First-principles data

Q: What does r2SCAN+D4 give for a neutral Vac<sub>K</sub> center in RbKAuSb (P2<sub>1</sub>/m, No. 11) (32 atoms per supercell)?
A: The total spin moment m<sub>s</sub> of the cell is 1 μB.

Q: What does PBEsol give for a neutral Vac<sub>Zr</sub> center in a sheet of ordered Hf<sub>0.5</sub>Zr<sub>0.5</sub>S<sub>2</sub> (24-site supercell, all Δμ = 0 relative to the elemental phases)?
A: The energy of formation is 7.3 eV.

Task: estimate the r2SCAN result for Pb<sub>3</sub>Cd<sub>3</sub>S<sub>5</sub>Se (P1, No. 1).
Answer: lattice parameter a 4.057 Å, cell length b 7.034 Å and lattice parameter c 10.78 Å

Task: estimate the r2SCAN result for the (10-10) surface of SrAu6Ge (R-3m) (9.9 Å film).
Answer: avg. NN distance r<sub>NN</sub> 2.674 Å, slab thickness between the outermost nuclei 8.283 Å and minimum nearest-neighbour distance 2.465 Å

Task: estimate the HSE06 result for an As<sub>Se</sub> center (next to 4 In) in CaMnIn<sub>4</sub>Se<sub>8</sub> (R3m, No. 160) (1 in every 16 substituted) (remark: doubtful: it includes the strain energy of another functional's geometry).
Answer: substitution energy E<sub>sub</sub> 1.8 eV

Task: estimate the r2SCAN result for BaS<sub>6</sub> (C2/c, No. 15).
Answer: formation energy per atom -0.7 eV/atom

Q: What does r2SCAN+D3(BJ)-ATM give for Ga<sub>6</sub>NP<sub>4</sub>As (R3, No. 146)?
A: The formation energy per atom is -0.4 eV/atom.

Task: estimate the HSE06 result for Ti substituting for Cr in MnZnCr4S8 (I-4m2) (1 in 8) (remark: doubtful).
Answer: theoretical largest energy gap near the Fermi level 1.514 eV

Task: estimate the r2SCAN result for an Y<sub>La</sub> center in LaCoIn<sub>5</sub> (P4/mmm, No. 123) (1 in every 4 substituted).
Answer: N(E) within ~0.4 eV of E<sub>F</sub> 0.429 states/eV per atom

Q: What does BEEF-vdW give for Ag<sub>3</sub>Au<sub>3</sub>Cu (Imm2, No. 44) (remark: doubtful: it includes the strain energy of another functional's geometry)?
A: The formation energy per atom is 0.0 eV/atom.

Q: What does vdW-DF3-opt1 give for the (010) face of TaNbN (P2<sub>1</sub>/m, No. 11) (d<sub>slab</sub> = 9.3 Å)?
A: The WF is 3.9 eV.

Q: What does HSE06+D3 give for ordered ZrS<sub>1.5</sub>Se<sub>0.5</sub> (C2/m, No. 12)?
A: The mean atomic volume is 25 Å3/atom.

Q: What does r2SCAN+SOC give for YRh<sub>2</sub>As<sub>2</sub> (P4/nmm, No. 129)?
A: The theoretical bandgap energy is 0.0 eV.

Task: estimate the r2SCAN+D4 result for a neutral Vac<sub>Te</sub> center (site 2 of 2) in MgGa<sub>2</sub>Se<sub>2</sub>Te<sub>2</sub> (P1, No. 1) (35-site supercell, all Δμ = 0 relative to the elemental phases) (remark: doubtful: it includes the strain energy of another functional's geometry).
Answer: energy of formation 2.5 eV

Q: What does r2SCAN give for a (1 1 0)-oriented Fr2KAlCl6 surface (Fm-3m, No. 225) (15.0 Å film)?
A: The theoretical E<sub>g</sub> (direct) is 4.781 eV.

Q: What does HSE06 give for an isolated sheet of HfSn<sub>2</sub>S<sub>3</sub>Se<sub>3</sub> (remark: doubtful)?
A: The EA is 5.3 eV.